{"compound": "TaAgS2(10-10) surface", "space_group": "P63/mmc", "system": "5.7 Å thick layer", "method": "PBEsol", "work function [eV]": 4.42}
{"compound": "La2TaNbO8", "space_group": "P2", "system": "Zr substituting for La (site 1 of 2), 1 in 4", "method": "r²SCAN+rVV10", "M_tot per cell [μ_B]": 1, "largest single-site spin moment (m_max) [μ_B]": 0.779}
{"compound": "HfNbTi3C5(110) surface", "space_group": "I4mm", "system": "8.8 Å thick layer", "method": "r2SCAN", "E_surf [J/m^2]": 1.65}
{"compound": "La3Rh2In3", "space_group": "P-62m", "method": "PBEsol", "cell length a [Å]": 7.603, "unit cell dimension c [Å]": 3.944, "mass density [g/cm3]": 8.133, "average nearest-neighbor distance [Å]": 2.992, "average distance from In to its 10 nearest neighbors [Å]": 3.230}
{"compound": "Pb2Cd2SnSe5(100) surface", "space_group": "R-3m", "system": "10.7 Å thick layer", "method": "mBEEF", "remark": "doubtful: it includes the strain energy of another functional's geometry", "E_surf [J/m^2]": 0.32}
{"compound": "pyrite-type GeN2", "system": "magnesium substitutional on germanium, with 25% magnesium", "method": "AM05", "remark": "doubtful", "M_tot per cell [μ_B]": 0.355, "largest single-site spin moment (m_max) [μ_B]": 0.034}
{"compound": "PoGa2Se4", "space_group": "I4/m", "system": "(100) surface, 11.3 Å film", "method": "LDA", "theoretical minimum direct band gap [eV]": 0.748}
{"compound": "MgZn2Se2Te", "space_group": "Imm2", "system": "Bi substituting for Mg, 1 in 5", "method": "HSE06", "cell length a [Å]": 4.163, "cell length b [Å]": 12.90, "unit cell dimension c [Å]": 5.976, "avg. dopant–NN distance (4 neighbors) [Å]": 2.996, "atomic volume change ΔΩ/Ω_0 [%]": 2.098}
{"compound": "Zr4PtSi", "space_group": "P4/mcc", "system": "neutral Pt interstitial, 24-atom cell", "method": "LDA", "density of electronic states g(E) within roughly 0.4 eV on either side of the Fermi level [states/eV per atom]": 0.942}
{"compound": "Ca2Pt4GaSi3", "space_group": "P-4m2", "method": "r²SCAN+SOC", "density of electronic states g(E) within roughly 0.4 eV on either side of the Fermi level [states/eV per atom]": 0.472}
{"compound": "LaZrSi", "space_group": "P4/nmm", "method": "r2SCAN", "volume [Å³ per atom]": 25.1}
{"compound": "Ir2Pt", "space_group": "I4/mmm", "system": "(100) surface, 9.6 Å film", "method": "optB88-vdW", "remark": "doubtful: it includes the strain energy of another functional's geometry", "E_surf [J/m^2]": 2.81}